Calculated properties

formula  space group  system  functional  calculated E_LUMO − E_HOMO [eV]  total spin moment m_s of the cell [μ_B]  highest spin moment of any atom [μ_B]
LaSbO4  #15  N-for-O substitution (N_{O}) (4-fold site), substituted fraction x = 1/16  HISS  3.614  1  0.757